DFT results

Calculations on Ag2Sn (No. 166) with MACE-MPA-0 (machine-learned potential) yield a volume of 20.9 Å³/atom.